crystal & space group & case & theory & result \\
\hline
HgCo2O4 & Pmma & - & GGA-PBE & V/N 13 Å3/atom \\
SrCrTeF & P4/nmm, no. 129 & - & r²SCAN & mass per unit volume 5.43 g/cm3; E_hull (compound itself excluded from the hull) 85 meV per atom; cohesive energy (E_coh) 4.22 eV/atom \\
La3Ru2Si3 & Cmcm & - & r²SCAN & V/N 22 Å3/atom \\
La2InSe4Cl & Pbam, no. 55 & gap: HSE06, wavelength: 589, thickness: 500 & r2SCAN+rVV10 with independent particles and HSE06's gap, at long wavelengths & zero-frequency IPA refractive index n(0) 2.87; IPA birefringence Δn(0) in the static limit 0.020 \\